{"formula": "Co2RuGa3", "sg": "P4/mmm, #123", "xc": "DFT-r2SCAN", "formation enthalpy [eV per atom]": -0.23}
{"formula": "BaAu3Ga", "sg": "P4/nmm, #129", "xc": "DFT-r2SCAN", "formation enthalpy [eV per atom]": -0.64}
{"formula": "KLiTiTe3", "sg": "P21/m, #11", "xc": "r2SCAN+rVV10", "formation enthalpy [eV per atom]": -1.02}
{"formula": "Sr12Pd6In", "sg": "Im-3, #204", "xc": "DFT-r2SCAN", "formation enthalpy [eV per atom]": -0.45}
{"formula": "UNpMnFe", "sg": "F-43m, #216", "xc": "DFT-r2SCAN", "formation enthalpy [eV per atom]": -0.06}
{"formula": "Hf3TiCu2", "sg": "P4mm", "xc": "DFT-r2SCAN", "formation enthalpy [eV per atom]": -0.13}
{"formula": "Cs3ZrOF5", "sg": "I4mm, #107", "xc": "DFT-r2SCAN", "formation enthalpy [eV per atom]": -3.33}
{"formula": "Ca8Sn2Bi", "sg": "C2/m, #12", "xc": "DFT-r2SCAN", "formation enthalpy [eV per atom]": -0.57}
{"formula": "ScFeB2", "sg": "Pnma, #62", "xc": "DFT-r2SCAN", "formation enthalpy [eV per atom]": -0.59}
{"formula": "Ba3InBi3", "sg": "Pnma, #62", "xc": "r2SCAN+rVV10", "formation enthalpy [eV per atom]": -1.00}
{"formula": "TiVGeC", "sg": "P-3m1, #164", "xc": "DFT-r2SCAN", "formation enthalpy [eV per atom]": -0.71}
{"formula": "Ac6MgGe2S14", "sg": "P3, #143", "xc": "r2SCAN+rVV10", "formation enthalpy [eV per atom]": -2.00}